DFT results

When O3 Sn1 Sr1 [R-3] is calculated with PBEsol (remark: doubtful), the harmonic mean of the directional hole effective masses is 2.162 m0.

When Pb2SiGeO8 [Pm] is calculated with r2SCAN (remark: doubtful: the gap is so narrow that the bands may be inverted), the conduction-band effective mass is 0.34 m0.